VASP (PBEsol) run on CuGaSe2, doped with 10^18.8 cm⁻³ Zn, grown at 650 °C with anion share 1 and copper share 0.75 (remark: a lower limit) finished: decimal logarithm of the solubility in atoms per cubic centimetre = 21.50
VASP (PBEsol with hybrid band edges) run on Na-doped (10^17 cm⁻³) ZnSe alloyed with 44% ZnS and grown at 1000 °C with an anion share of 1 finished: decimal logarithm of the solubility in atoms per cubic centimetre = 17.65, chemical-potential supersaturation = -0.198 eV
Our DFT code (r2SCAN) run on CuGaO2, doped with 10^20.45 cm⁻³ Mg, grown at 1100 °C with anion share 0.66 and copper share 1 (remark: a lower limit) finished: decimal logarithm of the solubility in atoms per cubic centimetre = 21.50
HSE (33% exact exchange) defect and phase energies in mass action run on ZnSe, doped with 10^16 cm⁻³ Li, grown at 1000 °C with anion share 0.55 and 10^0 bar of hydrogen, annealed at 450 °C finished: decimal logarithm of the solubility in atoms per cubic centimetre = 20.42, chemical-potential supersaturation = -1.17 eV
VASP (PBEsol with hybrid band edges) run on 10^20.7 cm⁻³ Zn-doped CuInSe2 from growth at 650 °C, Cu share 0.75 and anion share 1 (remark: a lower limit) finished: decimal logarithm of the solubility in atoms per cubic centimetre = 21.50
Our DFT code (r2SCAN) run on nitrogen-doped ZnO with a dopant concentration of 10^15.3 cm⁻³, annealed at 900 °C after growth at 1000 °C, an anion share of 0.8 and a hydrogen partial pressure of 10^0 bar (remark: hydrogen from H2 or its compound with the anion, whichever gives it the lower chemical potential; an upper limit) finished: decimal logarithm of the solubility in atoms per cubic centimetre = 10.00
HSE (33% exact exchange) defect and phase energies with PBEsol corrections in mass action run on Cd-doped (10^18.43 cm⁻³) GaAs alloyed with 50% GaSb and grown at 500 °C with an anion share of 0.06 finished: decimal logarithm of the solubility in atoms per cubic centimetre = 17.78, chemical-potential supersaturation = 0.202 eV
VASP (PBEsol) run on lithium-doped ZnTe with a dopant concentration of 10^19.5 cm⁻³, annealed at 450 °C after growth at 1000 °C, an anion share of 0.8 and a hydrogen partial pressure of 10^0 bar finished: decimal logarithm of the solubility in atoms per cubic centimetre = 21.10, chemical-potential supersaturation = -0.464 eV